Calculated properties

Formula & System & Theory & Remark & Thermochemical threshold energy at 0 K [eV] \\
\hline
reaction AsClBr(g) + e⁻ → AsBr⁺(g) + Cl⁻(g) + e⁻ & - & ωB97M-V//ωB97X-D3(BJ) & not checked against measurements & 8.26 \\
electron-induced cleavage of a free MoCl$_{5}$(OH) molecule into neutral MoCl$_{5}$, the OH⁺ fragment ion and 2 outgoing electrons & - & B2GP-PLYP-D3(BJ)//ωB97X-D3(BJ) & not checked against measurements & 15.11 \\
gas-phase dissociative electron attachment e⁻ + GaMe(SMe) → GaMe + SMe⁻ & - & CCSD(T)//ωB97X-D3(BJ) & not checked against measurements & -0.02 \\
electron-induced cleavage of a free SnCl(OH)$_{3}$ molecule into neutral SnCl(OH)$_{2}$, the OH⁺ fragment ion and 2 outgoing electrons & - & PBE0-D3(BJ)//ωB97X-D3(BJ) & not checked against measurements & 16.48 \\
gas-phase dissociative electron attachment e⁻ + Si(vinyl)F → SiF + C2H3⁻ & - & ωB97M-V//ωB97X-D3(BJ) & not checked against measurements & 3.02 \\
gas-phase dissociative electron attachment e⁻ + GaCl2(NHtBu) → GaCl2⁻ + NHtBu & - & ωB97M-V//ωB97X-D3(BJ) & not checked against measurements & 0.34 \\
gas-phase ion-pair formation e⁻ + Ge(NMe2)4 → Ge(NMe2)3⁺ + NMe2⁻ + e⁻ & - & PBE0-D3(BJ)//ωB97X-D3(BJ) & not checked against measurements & 8.15 \\
gas-phase dissociative electron attachment e⁻ + SiEt2Cl2 → SiEt2Cl + Cl⁻ & - & ωB97M-V//ωB97X-D3(BJ) & not checked against measurements & 1.47 \\
gas-phase dissociative ionization e⁻ + CF2=CFCH=CH2 → CH2CHCCF2 + F⁺ + 2 e⁻ & parent molecule: 1,1,2-trifluoro-1,3-butadiene & B2GP-PLYP-D3(BJ)//ωB97X-D3(BJ) & this method's mean absolute error is over its lab check's limit & 22.17 \\
reaction MoCl(CO)₂(g) + e⁻ → Mo(CO)₂(g) + Cl⁻(g) & - & ωB97M-V//ωB97X-D3(BJ) & not checked against measurements; a ground state's spin is unsure & 0.88 \\
electron-attachment-induced fragmentation of vapor-phase InHI$_{2}$ into InHI⁻ and neutral I & - & B2GP-PLYP-D3(BJ)//ωB97X-D3(BJ) & not checked against measurements & 0.53 \\
gas-phase dissociative electron attachment e⁻ + dioxane → C4H7O2 (SMILES [CH]1COCCO1) + H⁻ & parent molecule: 1,4-dioxane & PBE0-D3(BJ)//ωB97X-D3(BJ) & not checked against measurements & 3.33 \\
gas-phase dissociative ionization e⁻ + SnMe(OH) → SnMe + OH⁺ + 2 e⁻ & - & PBE0-D3(BJ)//ωB97X-D3(BJ) & not checked against measurements & 16.77 \\
CuO(g) + e⁻ → Cu⁻(g) + O(g) & - & CCSD(T)//ωB97X-D3(BJ) & not checked against measurements & 1.60 \\
gas-phase dissociative ionization e⁻ + IrCp(CO)(NCMe) → IrCp(CO) + MeCN⁺ + 2 e⁻ & NCMe: acetonitrile & B2GP-PLYP-D3(BJ)//ωB97X-D3(BJ) & not checked against measurements; a ground state's spin is unsure & 13.98 \\
the gas-phase dissociative electron attachment e⁻ + Ag(dmae) → Ag⁻ + dmae & dmae: 2-dimethylaminoethoxo & ωB97M-V//ωB97X-D3(BJ) & not checked against measurements & 1.19 \\
e + BCl$_{3}$(AsH$_{3}$) → Cl + BCl$_{2}$(AsH$_{3}$)+ + 2e (dissociative ionization, gas phase) & - & CCSD(T)//ωB97X-D3(BJ) & not checked against measurements & 10.55 \\
gas-phase ion-pair formation e⁻ + ZnH(SiMe3) → ZnH⁻ + SiMe3⁺ + e⁻ & - & ωB97M-V//ωB97X-D3(BJ) & not checked against measurements & 8.16 \\
the gas-phase dissociative ionization e⁻ + GeH(OH) → Ge(OH) + H⁺ + 2 e⁻ & - & r2SCAN-D4//ωB97X-D3(BJ) & not checked against measurements & 16.41 \\
the gas-phase dissociative ionization e⁻ + GaCl(OMe) → GaCl + OCH3⁺ (rearranged) + 2 e⁻ & - & ωB97M-V//ωB97X-D3(BJ) & not checked against measurements & 8.52 \\
electron-attachment-induced fragmentation of vapor-phase AuF$_{3}$ into AuF$_{2}$⁻ and neutral F & - & B2GP-PLYP-D3(BJ)//ωB97X-D3(BJ) & not checked against measurements & -2.63 \\
gas-phase DEA channel IrH(PF$_{3}$)$_{3}$ + e⁻ → IrH(PF$_{3}$)$_{2}$⁻ + PF$_{3}$ & - & B2GP-PLYP-D3(BJ)//ωB97X-D3(BJ) & not checked against measurements & 0.11 \\
gas-phase dissociative electron attachment e⁻ + Ta(NMe2)4 → Ta(NMe2)3 + NMe2⁻ & - & ωB97M-V//ωB97X-D3(BJ) & not checked against measurements & 3.16 \\
gas-phase dissociative ionization e⁻ + SiMe2(OMe)2 → SiMe2(OMe)⁺ + OCH3 + 2 e⁻ & - & CCSD(T)//ωB97X-D3(BJ) & not checked against measurements & 11.27 \\